Simulation summary

compound	symmetry	method	compression modulus [GPa]
Cu1 Mo1 Ti2	P4/mmm	PET-MAD-S 1.6 (machine-learned potential)	138